Calculated properties

| Compound | System | Functional | Remark | Result |
|---|---|---|---|---|
| bare (100)-oriented TiC surface | ordered monolayer of the amine C12H27N (R-NH2 → RNH2*, R = dodecyl), 4.29 molecules per nm², 2 per cell | BEEF-vdW on rev-vdW-DF2 geometries | not checked against measurements | energy change per molecule on reaction of the gas with the uncoated surface (negative if energy is released) -1.28 eV; φ (uncoated substrate) 4.65 eV |
| clean iridium (111) surface | ordered monolayer of the thiol C12H23F3S (R-SH → RS* + ½ H2, R = 12,12,12-trifluorododecyl), 4.49 molecules per nm², 2 per cell | r2SCAN+rVV10 on rev-vdW-DF2 geometries | not checked against measurements; a thicker slab probably binds a little more strongly | energy change per molecule on reaction of the gas with the uncoated surface (negative if energy is released) -2.91 eV |
| hydrogen-terminated silicon (111) surface with a single hydrogen atom on every outermost silicon atom | ordered monolayer of the alkene C8H3F5 (Si-H* + R-CH=CH2 → Si-CH2CH2R*, R = pentafluorophenyl), 2.61 molecules per nm², 1 per cell | optB88-vdW on rev-vdW-DF2 geometries | not checked against measurements | energy change per molecule on reaction of the gas with the uncoated surface (negative if energy is released) -1.75 eV |
| bare CoSi2(111), ending in a Si-Co-Si trilayer | ordered monolayer of the amine C8H19N (R-NH2 → RNH2*, R = octyl), 3.28 molecules per nm², 2 per cell | optB88-vdW on rev-vdW-DF2 geometries | not checked against measurements | energy change per molecule on reaction of the gas with the uncoated surface (negative if energy is released) -1.60 eV |
| clean aluminum (111) surface | ordered monolayer of the amine C12H27N (R-NH2 → RNH2*, R = dodecyl), 4.84 molecules per nm², 1 per cell | BEEF-vdW on rev-vdW-DF2 geometries | not checked against measurements; a thicker slab binds a little more weakly | energy change per molecule on reaction of the gas with the uncoated surface (negative if energy is released) -1.03 eV |
| clean gold (111) surface | ordered monolayer of the phosphonic acid C6H2F5O3P (R-PO(OH)2 → RPO3H* + ½ H2, R = pentafluorophenyl), 3.92 molecules per nm², 2 per cell | optB88-vdW on rev-vdW-DF2 geometries | not checked against measurements; without the herringbone reconstruction | energy change per molecule on reaction of the gas with the uncoated surface (negative if energy is released) -1.09 eV |
| clean silver (111) surface | ordered monolayer of the amine C12H27N (R-NH2 → RNH2*, R = dodecyl), 4.63 molecules per nm², 1 per cell | BEEF-vdW on rev-vdW-DF2 geometries | not checked against measurements | energy change per molecule on reaction of the gas with the uncoated surface (negative if energy is released) -0.92 eV; φ (uncoated substrate) 4.65 eV |
| clean rhenium (0001) surface | ordered monolayer of the amine C4H11N (R-NH2 → RNH2*, R = butyl), 5.08 molecules per nm², 1 per cell | BEEF-vdW on rev-vdW-DF2 geometries | not checked against measurements | energy change per molecule on reaction of the gas with the uncoated surface (negative if energy is released) -0.78 eV; φ (uncoated substrate) 5.22 eV |
| clean tungsten (110) surface | ordered monolayer of the carboxylic acid C8H8O2 (R-COOH → RCOO* + ½ H2, R = benzyl), 3.54 molecules per nm², 1 per cell | rev-vdW-DF2 | not checked against measurements | energy change per molecule on reaction of the gas with the uncoated surface (negative if energy is released) -2.64 eV; monolayer formation energy per unit area from the uncoated surface and the gas (negative if favourable) -9.3 eV/nm²; φ (uncoated substrate) 5.10 eV |
| bare tetragonal SrTiO3(001), SrO-ended | ordered monolayer of the thiol C18H38S (R-SH → RS* + H*, R = octadecyl, H* on a surface anion), 3.3 molecules per nm², 1 per cell | r2SCAN+rVV10 on rev-vdW-DF2 geometries | not checked against measurements | energy change per molecule on reaction of the gas with the uncoated surface (negative if energy is released) -2.92 eV |
| bare Ta(110) | ordered monolayer of the phosphonic acid C6H2F5O3P (R-PO(OH)2 → RPO3H* + ½ H2, R = pentafluorophenyl), 3.72 molecules per nm², 2 per cell | r2SCAN+rVV10 on rev-vdW-DF2 geometries | not checked against measurements | energy change per molecule on reaction of the gas with the uncoated surface (negative if energy is released) -3.60 eV; φ (uncoated substrate) 5.00 eV |
| 4H-SiC(0001), with one OH on each top Si atom | ordered monolayer of the silanetriol C11H24O3Si (O-H* + R-Si(OH)3 → O-Si(OH)2R* + H2O, R = undec-10-enyl), 4.88 molecules per nm², 2 per cell | optB88-vdW on rev-vdW-DF2 geometries | not checked against measurements; on the hexagonally stacked one of this polytype's two terraces; the silanes aren't cross-linked | energy change per molecule on reaction of the gas with the uncoated surface (negative if energy is released) -1.10 eV |
| bare rutile GeO2(110) | ordered monolayer of the phosphonic acid C4H11O3P (R-PO(OH)2 → RPO3H* + H*, R = butyl, H* on a surface anion), 2.8 molecules per nm², 1 per cell | rev-vdW-DF2 | not checked against measurements; sensitive to the slab's thickness | energy change per molecule on reaction of the gas with the uncoated surface (negative if energy is released) -3.22 eV; monolayer formation energy per unit area from the uncoated surface and the gas (negative if favourable) -9.0 eV/nm² |
| clean platinum (111) surface | ordered monolayer of the alcohol C18H38O (R-OH → RO* + ½ H2, R = octadecyl), 4.28 molecules per nm², 2 per cell | rev-vdW-DF2 | not checked against measurements | energy change per molecule on reaction of the gas with the uncoated surface (negative if energy is released) -1.06 eV; monolayer formation energy per unit area from the uncoated surface and the gas (negative if favourable) -4.5 eV/nm²; φ (uncoated substrate) 5.99 eV |
| bare (100)-oriented TiN surface | ordered monolayer of the thiol C6HF5S (R-SH → RS* + ½ H2, R = pentafluorophenyl), 3.74 molecules per nm², 2 per cell | r2SCAN+rVV10 on rev-vdW-DF2 geometries | not checked against measurements | energy change per molecule on reaction of the gas with the uncoated surface (negative if energy is released) -1.92 eV; φ (uncoated substrate) 2.80 eV |
| clean nickel (111) surface | ordered monolayer of the carboxylic acid C7H5F9O2 (R-COOH → RCOO* + ½ H2, R = 1H,1H,2H,2H-perfluorohexyl), 2.75 molecules per nm², 1 per cell | r2SCAN+rVV10 on rev-vdW-DF2 geometries | not checked against measurements | energy change per molecule on reaction of the gas with the uncoated surface (negative if energy is released) -1.58 eV; φ (uncoated substrate) 5.02 eV |
| bare (100)-oriented ZrN surface | ordered monolayer of the carboxylic acid C5H10O2 (R-COOH → RCOO* + ½ H2, R = butyl), 4.77 molecules per nm², 1 per cell | optB88-vdW on rev-vdW-DF2 geometries | not checked against measurements | energy change per molecule on reaction of the gas with the uncoated surface (negative if energy is released) -3.52 eV |
| bare SnO2(110) in the rutile structure | ordered monolayer of C6H6O (R-OH → RO* + H*, R = phenyl, H* on a surface anion), 4.66 molecules per nm², 2 per cell | optB88-vdW on rev-vdW-DF2 geometries | not checked against measurements; sensitive to the slab's thickness | energy change per molecule on reaction of the gas with the uncoated surface (negative if energy is released) -1.92 eV |
| clean rhodium (111) surface | ordered monolayer of the alcohol C8H18O (R-OH → RO* + ½ H2, R = octyl), 5.36 molecules per nm², 1 per cell | optB88-vdW on rev-vdW-DF2 geometries | not checked against measurements | energy change per molecule on reaction of the gas with the uncoated surface (negative if energy is released) -1.12 eV |
| bare RuO2(110) | ordered monolayer of the amine C12H27N (R-NH2 → RNH2*, R = dodecyl), 2.55 molecules per nm², 1 per cell | optB88-vdW on rev-vdW-DF2 geometries | not checked against measurements; r2SCAN+rVV10's magnetism here may be an artefact; without spin, though the layer may be magnetic | energy change per molecule on reaction of the gas with the uncoated surface (negative if energy is released) -3.49 eV |
| bare (100)-oriented MgO surface | ordered monolayer of the thiol C4H10S (R-SH → RS* + H*, R = butyl, H* on a surface anion), 4.55 molecules per nm², 2 per cell | r2SCAN+rVV10 on rev-vdW-DF2 geometries | not checked against measurements; protons moved, so the layer isn't quite the equation's product | energy change per molecule on reaction of the gas with the uncoated surface (negative if energy is released) -0.91 eV |
| clean ruthenium (0001) surface | ordered monolayer of the alcohol C10H5F17O (R-OH → RO* + ½ H2, R = 1H,1H,2H,2H-perfluorodecyl), 3.17 molecules per nm², 2 per cell | r2SCAN+rVV10 on rev-vdW-DF2 geometries | not checked against measurements | energy change per molecule on reaction of the gas with the uncoated surface (negative if energy is released) -1.68 eV; φ (uncoated substrate) 5.18 eV |
| bare (10-10)-oriented AlN surface | ordered monolayer of the thiol C11H25NS (R-SH → RS* + H*, R = 11-aminoundecyl, H* on a surface anion), 2.59 molecules per nm², 2 per cell | rev-vdW-DF2 | not checked against measurements | energy change per molecule on reaction of the gas with the uncoated surface (negative if energy is released) -3.92 eV; monolayer formation energy per unit area from the uncoated surface and the gas (negative if favourable) -10.2 eV/nm² |
| bare GaN(10-10) | ordered monolayer of the amine C8H19N (R-NH2 → RNH2*, R = octyl), 3.04 molecules per nm², 1 per cell | rev-vdW-DF2 | not checked against measurements; protons moved, so the layer isn't quite the equation's product | energy change per molecule on reaction of the gas with the uncoated surface (negative if energy is released) -2.68 eV; monolayer formation energy per unit area from the uncoated surface and the gas (negative if favourable) -8.1 eV/nm² |